Within DFT-r2SCAN, rhombohedral KYbO2 (space group R-3m) (at the lattice parameters of RbYbO2) (remark: doubtful) is found to have a hole mass (harmonic mean over directions) of 1.008 m_e.

Li5PTe (space group P4/mmm) was studied in DFT-HSE06, where its theoretical band gap equals 1.8 eV.

monoclinic ZrNbCu2Sn4 (space group Cm) was studied in SevenNet-0 (machine-learned potential), where its volume equals 20 Å³ per atom.

Within DFT-r2SCAN, MgTaCo2 (space group Fm-3m) is found to have a density of 9.925 g/cm³, a mean distance to the nearest neighbour of 2.599 Å, a lattice constant a of 6.002 Å and a mean distance from the Co site to its 8 nearest neighbours of 2.599 Å.

orthorhombic SrAu2GeO4 (space group I222) was studied in revPBE0, where its theoretical smallest direct gap equals 2.966 eV.

Within DFT-PBEsol, orthorhombic ZrVTi2Si4 (space group Pmmm) is found to have a volume of 15 Å³ per atom.

monoclinic CuInSn (space group C2/m) (at the lattice parameters of AuInSn) was studied in HISS+SOC, where its density of states within about 0.2 eV of the Fermi level equals 0.410 states/eV per atom.

Within DFT-PBEsol, monoclinic In4CaBi2 (space group C2/m) is found to have a density of 7.761 g/cm³, a mean distance to the nearest neighbour of 3.166 Å, a lattice constant a of 8.828 Å, a lattice constant b of 5.882 Å, a lattice constant c of 8.616 Å and a β of the conventional cell of 118.7 °.